r²SCAN gives the NaCdVO<sub>4</sub> (010) surface (Cmcm, orthorhombic) (2 O termination above Na) a γ<sub>surf</sub> of 0.65 J/m².
r²SCAN predicts that the La<sub>3</sub>InB (110) surface (Pm-3m, cubic) (half a layer of La termination above LaInB) has a γ<sub>surf</sub> of 0.79 J/m².
r²SCAN gives the Ta<sub>5</sub>Se<sub>8</sub> (20-1) surface (C2/m, monoclinic) (half a layer of Ta termination above Se) a γ<sub>surf</sub> of 0.64 J/m².
r²SCAN gives the L10 MgIn (101) surface (MgIn termination above MgIn) a γ<sub>surf</sub> of 0.52 J/m².
r²SCAN predicts that the Na<sub>3</sub>Ca<sub>2</sub>BiO<sub>6</sub> (103) surface (Fddd, orthorhombic) (O termination above Na<sub>3</sub>Ca<sub>2</sub>BiO<sub>4</sub>) has a γ<sub>surf</sub> of 0.76 J/m².
r²SCAN predicts that the Zr<sub>5</sub>C<sub>3</sub>N<sub>2</sub> (10-11) surface (R-3m, rhombohedral) (half a layer of Zr termination above N, Zr and C) has a γ<sub>surf</sub> of 3.02 J/m².
r2SCAN+rVV10 predicts that the Ba<sub>2</sub>P<sub>7</sub>Br (100) surface (P2<sub>1</sub>/m, monoclinic) (Ba termination above Br) has a γ<sub>surf</sub> of 0.54 J/m².
r²SCAN gives the Mg<sub>3</sub>Ta<sub>6</sub>O<sub>11</sub> (0001) surface (P-3m1, trigonal) (half a layer of Mg termination above Mg and 3 O) a γ<sub>surf</sub> of 1.57 J/m².
r²SCAN gives the delafossite CuRhO<sub>2</sub> (10-11) surface (R-3m, rhombohedral) (half a layer of Cu termination above O) a γ<sub>surf</sub> of 1.70 J/m².
r²SCAN gives the Ni<sub>3</sub>Sb (010) surface (Pmmn, orthorhombic) (half a layer of Ni termination above NiSb) a γ<sub>surf</sub> of 1.58 J/m².
r²SCAN gives the BaCaV<sub>2</sub>O<sub>7</sub> (101) surface (Pnma, orthorhombic) (2 O termination above Ca) a γ<sub>surf</sub> of 0.56 J/m².
r²SCAN predicts that the (100) surface of LaRuSi3 (I4mm) (ending in LaRuSi3 over LaRuSi3) has a γ<sub>surf</sub> of 1.35 J/m².